Calculated properties

| Formula | Symmetry | System | lab value | Method | Remark | Result |
|---|---|---|---|---|---|---|
| LuLaO3 | P3m1 | - | LuLaO3 (perovskite, Pnma): optical gap = 5.6 eV | GW (G0W0@PBE) | doubtful: the result may have an error that comes from the set-up or the analysis | calculated smallest direct gap 5.452 eV |
| TiZrSr2O6 | Fm-3m | uniaxial strain ε = +3% along [111] | - | GGA-PBEsol | - | volume 13.0 Å³ per atom |
| BVCSi | R3m | on the lattice of BVCGe | - | DFT-LDA | - | mean Fermi velocity 1.977 10⁵ m/s |
| VTa3O10 | Pm | at a pressure of 10 GPa | - | PET-OMAD-S (machine-learned potential) | - | volume 12.7 Å³ per atom |
| WNbSe2Te2 | P-6m2 | uniaxial strain ε = -0.5% along [11-20] | - | rev-vdW-DF2 | - | density of states within about 0.2 eV of the Fermi level 0.593 states/eV per atom; energy relative to the unstrained cell 0.284 meV/atom; uniaxial stress, positive in tension -0.650 GPa |
| wurtzite InAs | - | ε_biax = +2% in the (0001) plane | - | r2SCAN+D3(BJ) | - | lowest optical phonon at the zone centre (negative if imaginary) 38.27 cm⁻¹ |
| KGaF4 | I-4m2 | - | - | GGA-PBE | - | elastic constant C13 8.31 GPa; elastic constant C33 25.47 GPa; elastic constant C44 4.66 GPa |
| Ti2ZrHfO8 | C222 | ε_biax = +1% in the (100) plane | - | r2SCAN meta-GGA | - | energy relative to the unstrained cell 1.510 meV/atom; mean in-plane stress, positive in tension 2.070 GPa |
| NbBiPb2O6 | Pmm2 | - | - | HSE06@PBE | - | calculated smallest direct gap 2.623 eV |
| wurtzite HgTe | P63mc | - | HgTe (F-43m): formation enthalpy = -33.9 kJ/mol (298 K) | GGA-PBEsol | - | energy of formation -0.11 eV per atom |
| In6Fe6Eu | Immm | - | - | PBE+U | - | largest spin moment on one atom 6.790 μB |
| NbTa2Si6 | C222 | - | - | PET-OMat-S (machine-learned potential) | - | volume 14.7 Å³ per atom |
| Zr2HfSiO8 | I-4 | at a pressure of 10 GPa | - | GGA-PBE | doubtful | mean electron mass 1.47 electron masses |
| Zr2VSe6 | - | sheet | - | HSE06 hybrid DFT | - | largest spin moment on one atom 1.582 μB |
| Rh6B2Sn5 | P-62m | uniaxial strain ε = +1.6% along [11-20] | - | rSCAN | - | density of states within about 0.4 eV of the Fermi level 0.284 states/eV per atom |
| Hf3Ti5N8 | P2/m | - | - | r2SCAN+rVV10 | - | density of states within about 0.4 eV of the Fermi level 0.386 states/eV per atom |
| CaCl2 | Fm-3m | shear strain of +2.25% between the [110] and [001] directions | unstrained CaCl2 (deformed rutile, Pnnm): static permittivity = 10.5 | GGA-PBEsol | - | static permittivity 9.8 |
| AgCo | P-6m2 | - | - | GGA-PBEsol | - | volume 13.8 Å³ per atom |
| Co2Te3 | R-3 | - | - | MACE-MPA-0 (machine-learned potential) | - | shear modulus (Hill average) 36.62 GPa; Young's modulus (Hill average) 93.81 GPa; elastic constant C11 137.5 GPa; elastic constant C12 57.83 GPa; elastic constant C13 43.26 GPa; elastic constant C33 94.41 GPa |
| Mo2Ta2Se7Te | Pm | - | - | PBE+D3(BJ) | - | calculated band gap 0.00 eV |
| MgCd3Se3Te | P3m1 | [11-20] axis strained by +1.5%, remaining dimensions unchanged | - | GGA-PBEsol | - | hole mass (harmonic mean over directions) 0.305 m_e; energy relative to the unstrained cell 1.110 meV/atom; uniaxial stress, positive in tension 0.981 GPa |
| Ti2W3 | Fmmm | -2.25% biaxial strain in the (010) plane | - | PET-MAD-S 1.6 (machine-learned potential) | - | volume 15.7 Å³ per atom |
| Zr4Si5P3 | Pm | - | - | DFT-LDA | - | density of states within about 0.4 eV of the Fermi level 0.370 states/eV per atom |
| InCuAg | P3m1 | - | - | MACE-MPA-0 (machine-learned potential) | - | energy of formation 0.14 eV per atom |
| As | - | two-dimensional crystal, uniaxial strain εyy = +2%, y in-plane and ⊥ shortest lattice vector | - | GGA-PBEsol | - | ionization potential 4.16 eV |
| Mo3TaN4 | C2/m | - | - | GGA-PBE | - | density of states within about 0.2 eV of the Fermi level 0.465 states/eV per atom |
| GaAlAsSb | R3m | +0.8% biaxial strain in the (0001) plane | - | HSE06@PBE | - | calculated smallest direct gap 0.800 eV |
| SnNi2Sc2Te | R3m | at a pressure of 9 GPa | - | GGA-PBEsol | - | lattice constant a 4.181 Å; lattice constant c 20.46 Å; density 7.294 g/cm³; mean distance to the nearest neighbour 2.529 Å; shortest distance from Ni to its first shell of neighbours 2.498 Å; longest distance from Ni to its first shell of neighbours 2.599 Å |
| AlRuY2O6 | Fm-3m | - | - | GGA-PBEsol | - | net moment 0.00 μB per atom |
| BiNa2SbO6 | R3 | (0001)-plane biaxial strain: +1%, cell clamped out of plane | - | GGA-PBE | - | energy relative to the unstrained cell 1.844 meV/atom; mean in-plane stress, positive in tension 2.333 GPa |
| Ga | Cmce | +2% uniaxial strain along [010], other dimensions held | - | GGA-PBE | - | density of states within about 0.2 eV of the Fermi level 0.212 states/eV per atom; mean Fermi velocity 7.930 10⁵ m/s |
| InSc3N4 | Cmmm | - | - | GGA-PBE | - | mean electron mass 0.31 electron masses |